Calculated properties

SnGaBr$_{5}$ [Immm] by HSE06 → calculated direct band gap 1.988 eV
Ca2AlCrF10 [P-1], at 3 GPa by HSE06 → longest center-to-vertex distance in the Al coordination polyhedron 1.853 Å, relative volume change -4.660 %
Zn$_{7}$MgSe$_{7}$Te [P3m1] by r2SCAN → formation energy -0.87 eV/atom
In$_{3}$GaS$_{4}$ [P3m1] by r2SCAN+D3(BJ) → formation energy -0.74 eV/atom
Mn$_{2}$IrCo$_{2}$PdGa$_{2}$ [P$\bar{4}$m2], pressurized to 4 GPa by r2SCAN → magnetic moment 1.18 μB/atom
PtRu$_{8}$ [I4/mmm] by PET-OMat-S (machine-learned potential) → G$_{H}$ 171.6 GPa, VRH Young's modulus 428.9 GPa, C11 541.0 GPa, C12 106.4 GPa, C13 208.7 GPa, C33 442.1 GPa
In$_{2}$B$_{2}$N$_{3}$As [R3m] by PET-OMAD-S (machine-learned potential) → lowest optical-branch frequency at the BZ center (negative for an imaginary mode) -178.0 cm-1
AuAgS$_{4}$ [P2/c], under biaxial strain of +1% in the (001) plane by PET-OMat-S (machine-learned potential) → strain energy 0.702 meV/atom, average in-plane stress (tensile positive) 0.519 GPa
MnTi$_{2}$Se$_{4}$ [C2/m], 120° spin-spiral state by AM05 → magnetic moment 0.00 μB/atom
Zr$_{3}$Se$_{2}$Te$_{4}$ [P$\bar{3}$m1] by rVV10 (remark: without LO-TO splitting) → highest Γ-point phonon frequency 226 cm-1
LaBi2O4Cl [P4/mmm], -0.5% biaxial strain in the (001) plane by r2SCAN → V/N 17.8 Å³/atom
InNbO$_{4}$ [P2/c] by evGW@r2SCAN → calculated electronic band gap 5.38 eV